{"compound": "BiSnBS4", "space_group": "P21", "method": "r²SCAN with spin–orbit coupling", "undoped conductivity over relaxation time (best conducting, 900 K) [×10¹⁸ per Ω m s]": 0.0017, "undoped conductivity over relaxation time (second, 900 K) [×10¹⁸ per Ω m s]": 0.0014, "undoped conductivity over relaxation time (third, 900 K) [×10¹⁸ per Ω m s]": 0.00043}
{"compound": "Ca2FeN2", "space_group": "C2/m", "system": "temperature: 300 K", "method": "r2SCAN", "lattice thermal conductivity [W/(m K)]": 9.8, "isotopically pure lattice thermal conductivity [W/(m K)]": 9.9, "lattice thermal conductivity in 100 nm grains [W/(m K)]": 6.2, "lattice thermal diffusivity [mm²/s]": 4.5, "isochoric heat capacity [MJ/(m³ K)]": 2.18, "heat capacity weighted anharmonic linewidth percent of frequency": 1.4}
{"compound": "Pd9Si2", "space_group": "Pnma", "method": "r2SCAN", "rms displacement along one axis at 0 K (Pd) [Å]": 0.037, "rms displacement along one axis at 0 K (Si) [Å]": 0.052}
{"compound": "AgScCr2O8·2H2O", "space_group": "P-1", "system": "p-type conduction", "method": "r²SCAN with spin–orbit coupling", "remark": "The undoped crystal's own electrons and holes change the coefficient by 10 μV/K or more up to 10¹⁸ per cm³ at 900 K, and the second set's often at heavier doping and lower temperature too. Those values hang on the gap, and on giving electrons and holes the same relaxation time. r2SCAN usually makes a gap too narrow. HSE06 gives these bands a gap of 2.81 eV; The holes are so heavy that they may hop rather than move in bands, which the calculation assumes", "Seebeck coefficient at 300 K (doping 1e+18 per cm³) [μV/K]": 703, "Seebeck coefficient at 300 K (doping 1e+19 per cm³) [μV/K]": 505, "Seebeck coefficient at 300 K (doping 1e+20 per cm³) [μV/K]": 308, "Seebeck coefficient at 300 K (doping 1e+21 per cm³) [μV/K]": 124}
{"compound": "K2MoO2S2", "space_group": "C2/c", "system": "temperature: 300 K", "method": "r²SCAN+rVV10", "lattice thermal conductivity (a) [W/(m K)]": 1.1, "lattice thermal conductivity (b) [W/(m K)]": 1.0, "lattice thermal conductivity (c) [W/(m K)]": 1.0}
{"compound": "CaNiGe2O6", "space_group": "C2/c", "method": "r²SCAN+U and HSE06", "electronic permittivity": 3.39, "ionic permittivity": 5.60, "refractive index": 1.84, "birefringence": 0.041, "reflectance below the gap": 0.088, "electronic polarisability [Å³ per formula unit]": 12.5}
{"compound": "VO(SeO3)·H2O", "space_group": "P-1", "method": "r²SCAN+U+rVV10", "vibrational free energy (50 K) [meV/atom]": 125, "vibrational free energy (100 K) [meV/atom]": 123, "vibrational free energy (200 K) [meV/atom]": 115, "vibrational free energy (298 K) [meV/atom]": 101, "vibrational free energy (600 K) [meV/atom]": 26, "vibrational free energy (1000 K) [meV/atom]": -122}
{"compound": "MgAl2GeN4", "space_group": "I-42m", "system": "temperature: 600 K", "method": "r2SCAN", "frequency below which heat is carried in 100 nm grains (50%) [cm-1]": 168, "frequency below which heat is carried in 100 nm grains (90%) [cm-1]": 397}
{"compound": "TaTe3", "space_group": "Cmcm", "method": "PBEsol with spin–orbit coupling", "superconducting gap [meV]": 0.026, "London penetration depth [nm]": 80, "coherence length [nm]": 2500, "Sommerfeld coefficient with phonon enhancement [mJ/(K² mol of formula units)]": 5.7, "states of both spins at Fermi level [per eV per atom]": 0.43, "plasma energy [eV]": 2.9}
{"compound": "3R-CuInO2", "system": "p-type conduction", "method": "HSE06 with spin–orbit coupling", "Seebeck coefficient at 300 K (doping 1e+18 per cm³) [μV/K]": 757, "Seebeck coefficient at 300 K (doping 1e+19 per cm³) [μV/K]": 559, "Seebeck coefficient at 300 K (doping 1e+20 per cm³) [μV/K]": 361, "Seebeck coefficient at 300 K (doping 1e+21 per cm³) [μV/K]": 170}
{"compound": "rock-salt LaP", "space_group": "Fm-3m", "method": "r²SCAN+rVV10", "strongest Raman line efficiency [×10⁻⁹ per cm per sr]": 0, "total Raman efficiency [×10⁻⁹ per cm per sr]": 0}
{"compound": "Sm(OH)2Cl", "space_group": "Pnma", "method": "r2SCAN", "rms displacement at 298 K (Sm, a) [Å]": 0.099, "rms displacement at 298 K (Sm, b) [Å]": 0.067, "rms displacement at 298 K (Sm, c) [Å]": 0.081, "rms displacement at 298 K (O, a) [Å]": 0.097, "rms displacement at 298 K (O, b) [Å]": 0.091, "rms displacement at 298 K (O, c) [Å]": 0.091}